DD-PBE0 on HSE06 geometries run on BN [No. 216], V_B, charge -2, spin 1/2, about C3v symmetry, nucleus: B with 4 N at 1.47 to 1.60 Å, 3.06 Å from the atom with the most spin, mean of 6 alike finished: ¹¹B Fermi contact term A_iso = -2.14 MHz, ¹¹B anisotropic hyperfine constant b (A∥ = a + 2b) = 0.67 MHz, ¹¹B quadrupolar coupling constant C_Q = -1.38 MHz, spin density integrated over the atom's Voronoi cell = -0.001 electrons